| compound | case | method | remark | vacuum-aligned highest occupied level of the slab [eV] | slab CBM position on the absolute (vacuum) energy scale [eV] |
|---|---|---|---|---|---|
| wurtzite CoO(0001) with 5.7 bridging OH per nm² (a model of cobalt's native oxide) | full inhibitor layer of bis(dimethylamino)dimethylsilane (bound by SiMe2(NMe2)2 + H* → SiC4H12N* + C2H7N), 1.40 nm² cell, 2.8 molecules per nm² | r²SCAN+rVV10 | this form may be reached only by further steps | -3.26 | -2.26 |
| OH-terminated monoclinic HfO2(-111) (2.3 terminal and 2.3 bridging OH nm⁻²) | full inhibitor layer of (dimethylamino)trimethylsilane (bound by SiMe3(NMe2) + H* → SiC3H9* + C2H7N), 1.31 nm² periodic slab, molecular surface concentration 3.1 nm⁻² | r²SCAN+rVV10 | - | -6.24 | -1.64 |